1. monoclinic VSnSe4 in P2/m, #10: DFT (LDA) (remark: doubtful: it includes the strain energy of another functional's geometry) ΔE_mix vs. P-3m1 SnSe2 and P-3m1 VSe2 85.99 meV/atom